DFT results

## BaCaMgZn (#216)
r2SCAN meta-GGA results
average Bader charge of Ba: 0.89 e
average Bader charge of Ca: 1.23 e
average Bader charge of Mg: -0.79 e
average Bader charge of Zn: -1.33 e

## MnO8Tc2 (#12)
r2SCAN+rVV10 results
mh* (∥ a): 6.1 mₑ
hole mass along the b-axis: 12 mₑ

## C5H7NO5S (P21/c)
r2SCAN+rVV10 results
average Bader charge of C: 0.56 e
average Bader charge of H: 0.11 e
average Bader charge of O: -1.19 e
average Bader charge of N: -0.72 e
average Bader charge of S: 3.12 e

## AgAlMg (#62)
r2SCAN meta-GGA results
width of the hyperbolic region: 0.00 eV
average interband contribution to Im(ε) in the 800–2500 nm range: 43

## CeCsSTe (#187)
r2SCAN+rVV10 results
cesium 5p occupation number per atom: 6.0
occupied Cs 5p band center relative to the valence band maximum: -9.43 eV
cerium 5d occupation number per atom: 1.7
cerium 4f occupation number per atom: 1.2
occupied Ce 4f band center relative to the valence band maximum: -0.19 eV
tellurium 5s occupation number per atom: 1.7

## Al4Ca2Ga3Mg (#115)
r2SCAN meta-GGA results
reflectance at 450 nm: 62 %
reflectance at 550 nm: 59 %
reflectance at 633 nm: 59 %
reflectance at 650 nm: 58 %

## CoO6SbSr2 (#139), 121Sb Mössbauer spectrum
r2SCAN meta-GGA results
Sb Mössbauer isomer shift with respect to InSb: 8.27 mm/s
quadrupole coupling eQV_zz at the Sb site: -3.25 mm/s
electric field gradient Vzz at Sb: 7.41 ×10²¹ V/m²
quadrupole asymmetry parameter for antimony: 0.00

## Au6InSr2 (#164)
r2SCAN meta-GGA results
average Bader charge of Sr: 1.46 e
average Bader charge of Au: -0.59 e
average Bader charge of In: 0.59 e

## Ba2Cl2Cu3O4 (#139)
r2SCAN+U results
net magnetization: 0.055 T

## GaMoPt6 (#123)
r2SCAN meta-GGA results
perceptual lightness L*: 83
a* value: -1
b* value: -1
C* (CIELAB color): 1

## Ga3Nb2Ru (#194)
r2SCAN meta-GGA results
absolute value of the nuclear quadrupole coupling constant of ruthenium: 4.70 MHz
highest Ru NQR frequency: 1.41 MHz
electric field gradient Vzz at Ga: -6.83 ×10²¹ V/m²
quadrupole asymmetry parameter for gallium: 0.26
absolute value of the nuclear quadrupole coupling constant of gallium: 28.3 MHz
highest Ga NQR frequency: 14.3 MHz

## Se3TeZr2 (#12)
r2SCAN+rVV10 results
rigidity modulus: 21.2 GPa
E-modulus: 51.6 GPa
Poisson coefficient: 0.22
mass per unit volume: 5.56 g cm⁻³
bulk modulus (K): 25.1 GPa
universal anisotropy index A^U: 3.0